First-principles data

wurtzite GaN with Mg on 25% of the cation sites and Ti on 25% of the cation sites, stress-free, one quasi-random Ga24Mg12Ti12N48 cell, single domain
functional: DFT (LDA)
remark: the same calculation in r2SCAN+rVV10 missed its lab check
piezoelectric strain constant d33: 9.9 pm/V
piezoelectric strain constant d31: -4.0 pm/V
piezoelectric strain constant d15: -3.2 pm/V
d33,f piezo coefficient of a clamped thin film (c-axis direction): 5.96 pm/V

an isolated pair of neutral Li and Nb atoms, lowest electronic state found, head-on collision, by centre-of-mass energy
functional: scalar-relativistic PBE0
remark: not checked against measurements
minimum interatomic separation R_min in a collision at 1000 eV: 0.3138 Å
minimum interatomic separation R_min in a collision at 3000 eV: 0.1803 Å

clean RuAl(110) slab, I atom (bonded to Ti, and to Ru of the surface) of intact adsorbed TiI4, coverage 1.00 per nm²
functional: RPBE ΔSCF on r2SCAN+rVV10 geometries
remark: its lab check passed, but had no case like this; partly dissociated, with a bond stretched by over 18%; at best metastable, as a reacted form is lower
I 3d5/2 binding energy (referenced to the Fermi level, calibrated to one measured line): 619.57 eV

rutile SnO2 (P42/mnm), Nb on Sn's site next to Zn on Sn's site, charge -1
functional: DFT (r2SCAN)
remark: such values missed their lab check, which had only other elements
mean initial-state Sn 3d binding energy shift of 4 atoms at 4.5 Å from the defect centre, relative to the pristine crystal: -0.39 eV
initial-state chemical shift of the tin 3d binding energy for one atom 4.7 Å from the centre of the defect, referenced to the perfect lattice: -0.66 eV
initial-state chemical shift of the tin 3d binding energy for one atom 4.9 Å from the centre of the defect, referenced to the perfect lattice: -0.24 eV

ZnTe (F-43m), H on Te's site
functional: r2SCAN+rVV10 with HSE06 band edges
remark: spin-orbit coupling matters here, and is left out; this method missed its lab check
(1+/1-) defect level above the top of the valence band: 1.30 eV
(1+/1-) defect level below the bottom of the conduction band: 1.02 eV
(1-/2-) defect level above the top of the valence band: 1.75 eV
(1-/2-) defect level below the bottom of the conduction band: 0.58 eV

bare Mo(110), N atom (in C8H24N4Ta; bonded to 2 C and Ta) of the adsorbed product of the step Ta(NMe2)5 → Ta(NMe2)4* + NMe2*, coverage 0.89 per nm²
functional: r2SCAN on r2SCAN+rVV10 geometries
remark: the product may have lower forms; the hole is probably overscreened in this small cell; a charge-transfer final state, so the main line may lie higher
Q_Bader of N (final state, incl. core-hole charge): -1.18 e
number of electrons gained by the adsorbate on core-hole formation from Bader analysis, which overestimates the charge transfer: 0.88

InGaZnO4 (amorphous, low density, 5.53 g/cm³), O atom (bonded to 1 In, 2 Ga and 1 Zn at 1.85 to 2.60 Å), defect-free, quenched sample 3
functional: LAK on r2SCAN geometries
remark: such values missed their lab check; a learned potential made the glass
C_Q(¹⁷O): -3.10 MHz

the reaction hfac* → CF2C(O)CHC(CF3)O* + F* on Cu(111), hfac: hexafluoroacetylacetonate
functional: harmonic transition-state theory on r2SCAN+rVV10//rev-vdW-DF2
remark: the same calculation in rev-vdW-DF2 missed its lab check on barriers
log10 of the forward rate constant in s⁻¹ at 200 °C: 4.0
log10 of the forward rate constant in s⁻¹ at 300 °C: 5.5
log10 of the forward rate constant in s⁻¹ at 400 °C: 6.5
log10(k_rev/s⁻¹) at 300 °C, per site at unit coverages: 4.0

gas-phase reaction ZnMe(NEtMe) → ZnMe(NHMe) + C2H4
functional: PBE0-D3(BJ)
magnitude of the imaginary frequency at the transition state: 1093 cm^-1
dTS(C-H), breaking bond: 1.690 Å
dTS(N-C), breaking bond: 1.548 Å
length of the incipient N-H bond at the first-order saddle point: 1.155 Å

ligand redistribution SiHCl3(g) + Al(CH3)3(g) → SiCl3CH3(g) + AlH(CH3)2(g)
functional: r2SCAN-D4//ωB97X-D3(BJ)
remark: not checked against measurements
ΔH‡ (298 K, singlet path, vs. separated reactants): 66.3 kJ/mol

Si2CN4 (Aea2, #41), Al interstitial
functional: G₀W₀@r2SCAN + r2SCAN relaxation energies
remark: a lower state may be missing; an unsure finite-size correction; the host's gap may be too narrow; not converged with the cell's size; not checked against measurements
(3+/1+) defect level above the top of the valence band: 2.78 eV

electron-impact ion-pair formation from gas-phase SiCl3(NSi2H6) yielding SiCl3⁻ and rearranged NSi2H6⁺
functional: B2GP-PLYP-D3(BJ)//ωB97X-D3(BJ)
remark: not checked against measurements
thermodynamic threshold (T = 0 K): 7.87 eV

2H-WS2:N (P63/mmc, [N] = 5.7×10²⁰ cm⁻³, 1.56% of S sites), bulk layered crystal, periodic array of neutral dopants, at the undoped r2SCAN+rVV10 lattice, no spin-orbit coupling
functional: LAK on r2SCAN+rVV10 geometries
remark: not checked against measurements
εv − εF for the undoped host with a jellium background at matched hole concentration: 0.368 eV

Ba2Pd5Ge4 (Cmce, #64), r2SCAN structure, axes c < a < b
functional: hybrid DFT (HSE06)
⟨vF⟩: 5.00 ×10⁵ m/s

CH3CHC/TiN(100) with mixed N/Ti termination
functional: rev-vdW-DF2
remark: this method missed its lab check
formation energy relative to CH4(g) and H2(g): 3.74 eV

Ni-site Si in the Σ5 (310)/[001] symmetric tilt GB of NiAl with the CsCl structure, 1.29 solute atoms per nm²
functional: DFT (r2SCAN)
shortest Si–Ni interatomic distance: 2.17 Å
shortest Si–Al interatomic distance: 2.38 Å
Δδn (normal expansion, relative to clean GB): 0.09 Å

a free-standing (112) film of 8 cation layers cut from tetragonal (P42/nmc) Hf0.5Zr0.5O2, indexed on a 3.6 × 3.6 × 5.2 Å cell, Hf and Zr in alternate planes, with 1 × (3 O replaced by 2 N) on each face per 37 Å² cell
functional: r2SCAN on r2SCAN+rVV10 geometries
remark: not checked against measurements; it may have no barrier to the lower form; rough, as the bare film leaves this phase; only metastable
E_sub per 2 N replacing 3 O (bare film reference, NH3 source, H2O by-product, negative if favorable): 4.808 eV

amorphous Si3N4 with 4.3 NH2 and 4.3 NH per nm², surface Si atom (bonded to 4 N; 3.5 Å below the adsorbate-free surface's top heavy atom) beside reacted HfBr4 (split into Br3Hf (on N) and Br (on Si)), coverage 0.86 per nm²
functional: HSE06 ΔSCF on r2SCAN+rVV10 geometries
remark: its lab check passed, but had no case like this; one small patch, and a learned potential made the glass; the surface is metastable, as it has a lower form; other products may be lower
Si 2p3/2 binding energy (referenced to the vacuum level of the adsorbate-free surface, calibrated to one measured line): 105.36 eV
silicon 2p3/2 core-electron binding energy shift (ΔCEBE) from the same level in the substrate: 0.09 eV

nitrogen-on-oxygen substitutional defect in amorphous indium-gallium-zinc oxide (In:Ga:Zn molar ratio of 2:1:1), at an O site originally bonded to Ga at 1.83 Å, Ga at 1.84 Å, Zn at 2.03 Å, Fermi level at the conduction band minimum, against ½N2 and ½O2
functional: DD-PBE0
remark: a learned potential made the glass; not checked against measurements, and a related check on crystals missed; a single hole may be bound too weakly; one site in one model
defect formation energy E^f[X^q] for q = 0: 4.81 eV

reactant complex of the gas-phase ligand exchange Mo(CH2CHCH2)Cp(CO)2 + AlH3 → MoHCp(CO)2 + AlH2(CH2CHCH2), singlet
functional: ωB97X-D3(BJ)
length of the Mo–C bond that is cleaved in the reaction: 2.20 Å
MBO of the Mo–C bond that breaks in the reaction: 1.97
length of the Al–H bond that is cleaved in the reaction: 1.61 Å
MBO of the Al–H bond that breaks in the reaction: 0.94
Mo–H distance (bond formed in the reaction): 4.08 Å
MBO of the Mo–H bond that forms in the reaction: 0.00

dissociative ionization of gas-phase ZrFCl3 by electron impact to give ZrCl3⁺ + F + 2e⁻
functional: ωB97M-V//ωB97X-D3(BJ)
remark: not checked against measurements
thermodynamic threshold (T = 0 K): 14.36 eV

amorphous oxide with a metal composition of In:Ga:Zn = 1:1:2, O atom (bonded to 1 In and 2 Ga at 1.87 to 2.03 Å), defect-free, quenched sample 4
functional: r2SCAN with semicore states
remark: such values missed their lab check; a learned potential made the glass
C_Q(¹⁷O): 5.56 MHz

Hf0.5Zr0.5O2 in the tetragonal P42/nmc phase with 9.38% anion-site N substitution and compensating vacancies on 4.69% of the O sites, stress-free, one quasi-random Hf16Zr16O55N6 cell
functional: r2SCAN+rVV10
mean atomic charge of Hf from Bader analysis: 2.70 e
mean atomic charge of Zr from Bader analysis: 2.66 e
mean atomic charge of N from Bader analysis: -1.79 e
mean atomic charge of O from Bader analysis: -1.36 e

Si(001)-(2×1):H with a single Ge atom directly beneath the reaction site, reaction Si3H8(g) + H* → SiH3* + Si2H6(g) (exchange with a surface group; the molecule's Si atom gives one of its own H atoms to the leaving group, and takes the surface's) at a surface Si atom, 2.36 nm² cell
functional: transition-state theory on ωB97M-V//r2SCAN+rVV10
remark: not checked against measurements; a higher saddle may lie on the way; a lower path may exist
base-10 logarithm of the rate constant (s⁻¹) at 800 °C, with the adsorbed state as the initial state: 3.7
base-10 logarithm of the rate constant (s⁻¹) at 1000 °C, with the adsorbed state as the initial state: 5.1